Simulation summary

formula, symmetry, theory, computed band gap [eV]
Nb3Co3C, Fd-3m, DFT-r2SCAN, 0.00
ZrCoGa, P-62m, DFT-r2SCAN, 0.00